AlB5P6 [Amm2], at 2 GPa | PBE+D3(BJ) | longest B–X distance (X = first-shell neighbor): 1.934 Å | relative volume variation: -5.710 %
Ba3MgNb2O9 [P-3m1], -1.2% uniaxial strain along [0001] | r2SCAN (remark: doubtful) | harmonic mean of the directional hole effective masses: 1.286 mₑ